Computed values

- TeO2 in the amorphous state, reaction Te-O + H2O → Te-OH + H-O of one molecule with one Te-O bond, at one 2.02 Å bond picked as typical, with the attacked Te bonded to 4 O, and the leaving O to 2 Te at an angle of 119° to the bond, in the product: r²SCAN+rVV10 (remark: a learned potential made the glass; the attacked bond doesn't fully break) Te···O separation of the attacked centre and the leaving atom 2.25 Å, distance between the attacked Te and the O of the molecule 1.94 Å, interatomic distance between the reacting molecule's O and the migrating H 3.20 Å, leaving O–transferred H separation 1.00 Å